1. L12-ordered Au3Cu, Ta substituting for Cu, on 1 of 8 sublattice sites: r2SCAN density of electronic states g(E) within roughly 0.4 eV on either side of the Fermi level 0.402 states/eV per atom
2. Hf4Zn (Fmmm): LDA density of electronic states g(E) within roughly 0.4 eV on either side of the Fermi level 1.085 states/eV per atom
3. HfZrTaS6 (P312), neutral interstitial Ta, 27-atom supercell: r2SCAN+rVV10 density of electronic states g(E) within roughly 0.4 eV on either side of the Fermi level 0.333 states/eV per atom
4. TiNi2 (P63/mmc): PBEsol density of electronic states g(E) within roughly 0.4 eV on either side of the Fermi level 1.351 states/eV per atom
5. CSi7 (C2/m): LDA density of electronic states g(E) within roughly 0.4 eV on either side of the Fermi level 0.418 states/eV per atom
6. Cu2GeTe3 (Imm2), Cd substituting for Cu, Cd doping level: 10%: r2SCAN-L density of electronic states g(E) within roughly 0.4 eV on either side of the Fermi level 0.228 states/eV per atom
7. TaIrSi (P21/m): HSE06 density of electronic states g(E) within roughly 0.4 eV on either side of the Fermi level 0.249 states/eV per atom
8. NbMo2Se4Te2, W substituting for Mo (next to 6 Se) in a sheet, 1 in 6: AM05 (remark: doubtful: the cells may differ in a second way, such as a distortion that only some of them made, so their differences needn't come from the stated change) density of electronic states g(E) within roughly 0.4 eV on either side of the Fermi level 0.564 states/eV per atom
9. ScAu4Zn3 (P4/mmm), neutral Sc-on-Zn antisite (site 1 of 3), 32-atom cell: WC density of electronic states g(E) within roughly 0.4 eV on either side of the Fermi level 0.435 states/eV per atom
10. 4Hb-TaS2, Gd substituting for Ta (site 2 of 2), Gd doping level: 25%: rVV10 density of electronic states g(E) within roughly 0.4 eV on either side of the Fermi level 0.635 states/eV per atom, spin polarization around the Fermi energy 12.62 %, total spin moment m_s of the cell 6.308 μ_B, largest single-site spin moment (m_max) 6.874 μ_B
11. ScZrSnC (P-3m1): PBEsol density of electronic states g(E) within roughly 0.4 eV on either side of the Fermi level 0.388 states/eV per atom
12. RhAgP2O8 (C2/m): BEEF-vdW density of electronic states g(E) within roughly 0.4 eV on either side of the Fermi level 0.511 states/eV per atom, spin polarization around the Fermi energy -6.61 %, largest single-site spin moment (m_max) 0.224 μ_B
13. FeSi-type PdAl, Zn substituting for Pd, on 1 of 16 sublattice sites: r2SCAN-L density of electronic states g(E) within roughly 0.4 eV on either side of the Fermi level 0.181 states/eV per atom
14. WCr (Pm-3m), V substituting for W, 6.25% V: HSE06 density of electronic states g(E) within roughly 0.4 eV on either side of the Fermi level 0.341 states/eV per atom
15. Mn2FeMoO6 (R3), Cl substituting for O (site 1 of 2), on 1 of 24 sublattice sites: BEEF-vdW (remark: doubtful) density of electronic states g(E) within roughly 0.4 eV on either side of the Fermi level 0.529 states/eV per atom, spin polarization around the Fermi energy -38.57 %, total spin moment m_s of the cell 40.67 μ_B, largest single-site spin moment (m_max) 4.051 μ_B
16. PtAu (P6_3/mmc): LDA density of electronic states g(E) within roughly 0.4 eV on either side of the Fermi level 0.725 states/eV per atom
17. W (Pm-3n), substitutional Ag (14-fold site), Ag doping level: 3.12%: HSE06 density of electronic states g(E) within roughly 0.4 eV on either side of the Fermi level 0.328 states/eV per atom
18. 4H-Ag: LDA density of electronic states g(E) within roughly 0.4 eV on either side of the Fermi level 0.264 states/eV per atom
19. Ba2Pt6SnGe (C2/m), neutral interstitial Ge, 30-atom supercell: PBEsol density of electronic states g(E) within roughly 0.4 eV on either side of the Fermi level 0.411 states/eV per atom
20. La8Ge5Bi (I-4): PBEsol density of electronic states g(E) within roughly 0.4 eV on either side of the Fermi level 0.645 states/eV per atom
21. Cr3N2 (C2/m): PBEsol density of electronic states g(E) within roughly 0.4 eV on either side of the Fermi level 0.820 states/eV per atom
22. L12 TiAl3 (Pm-3m), Li substituting for Al, on 1 of 24 sublattice sites: HSE06 density of electronic states g(E) within roughly 0.4 eV on either side of the Fermi level 0.405 states/eV per atom
23. SrTa3O6 (R3m): vdW-DF-cx density of electronic states g(E) within roughly 0.4 eV on either side of the Fermi level 0.411 states/eV per atom
24. NiAl2O4 (I4_1/amd), Ta substituting for Ni, on 1 of 4 sublattice sites: PBEsol density of electronic states g(E) within roughly 0.4 eV on either side of the Fermi level 0.314 states/eV per atom, spin polarization around the Fermi energy -82.78 %, total spin moment m_s of the cell 3 μ_B, largest single-site spin moment (m_max) 1.229 μ_B
25. CsUTiTe5 (Pmma): HSE06 density of electronic states g(E) within roughly 0.4 eV on either side of the Fermi level 0.260 states/eV per atom, spin polarization around the Fermi energy 10.28 %, largest single-site spin moment (m_max) 1.990 μ_B
26. IrB (P6_3/mmc), neutral H interstitial, 32-atom supercell: PBEsol density of electronic states g(E) within roughly 0.4 eV on either side of the Fermi level 0.185 states/eV per atom
27. V4Ga3Si5 (P1): mBEEF density of electronic states g(E) within roughly 0.4 eV on either side of the Fermi level 0.463 states/eV per atom
28. CaZnSi (P63/mmc), Sn substituting for Si, 25% Sn: PBEsol density of electronic states g(E) within roughly 0.4 eV on either side of the Fermi level 0.267 states/eV per atom
29. TaCo2 (Fd-3m), Pd substituting for Ta, on 1 of 8 sublattice sites: r2SCAN density of electronic states g(E) within roughly 0.4 eV on either side of the Fermi level 1.111 states/eV per atom, spin polarization around the Fermi energy -19.22 %, total spin moment m_s of the cell 20.91 μ_B, largest single-site spin moment (m_max) 1.439 μ_B
30. TiRu2FeC (C2/m): r2SCAN density of electronic states g(E) within roughly 0.4 eV on either side of the Fermi level 0.416 states/eV per atom
31. CoPdAu2In (P3m1), Hg substituting for In, on 1 of 6 sublattice sites: PBEsol density of electronic states g(E) within roughly 0.4 eV on either side of the Fermi level 0.948 states/eV per atom, total spin moment m_s of the cell 0.059 μ_B, largest single-site spin moment (m_max) 1.890 μ_B
32. PtAgCuAl3 (Pmm2), neutral Al vacancy (site 1 of 3), 24-atom cell: HSE06 density of electronic states g(E) within roughly 0.4 eV on either side of the Fermi level 0.327 states/eV per atom